{"compound": "P21/c monoclinic HfO2 with 6.25% Gd and 3.12% Si cation-site substitution and 1.56% compensating O-site vacancies", "system": "stress-free, one quasi-random Hf29Gd2SiO63 cell", "method": "r2SCAN+rVV10", "mean Gd charge state from Bader partitioning, positive for electron loss [e]": 2.19, "mean Hf charge state from Bader partitioning, positive for electron loss [e]": 2.72, "mean Si charge state from Bader partitioning, positive for electron loss [e]": 3.30, "mean O charge state from Bader partitioning, positive for electron loss [e]": -1.37}
{"compound": "4H-carborundum", "space_group": "#186", "system": "W interstitial defect, 4H polytype, charge +3, spin 1/2, about Cs symmetry, nucleus: Si with 4 C at 1.77 to 2.04 Å and 1 W at 2.33 Å, 2.33 Å from the atom with the most spin, mean of 2 alike", "method": "DD-PBE0 on HSE06 geometries", "spin density integrated over the atom's Voronoi cell [electrons]": 0.033}
{"compound": "the aqueous equilibrium [Ga(NO3)(H2O)5]²⁺ ⇌ [Ga(NO3)(OH)(H2O)4]⁺ + H⁺", "system": "ligand, in any protonation state: nitrate", "method": "ωB97M-V/SMD//B3LYP-D4 with 12 explicit outer waters plus a DLPNO-CCSD(T) correction found without them", "remark": "the same calculation in ωB97M-V/SMD missed its lab check; the method's mean absolute error on like measurements is 1.9 log units", "ionisation constant pKa at 25 °C": 3.1}
{"compound": "rock salt AlN with Ge on 18.8% of the cation sites and compensating vacancies on 6.25% of the cation sites", "system": "stress-free, one quasi-random Al36Ge9N48 cell", "method": "r2SCAN+rVV10", "mean Al charge state from Bader partitioning, positive for electron loss [e]": 2.54, "mean Ge charge state from Bader partitioning, positive for electron loss [e]": 2.19, "mean N charge state from Bader partitioning, positive for electron loss [e]": -2.32}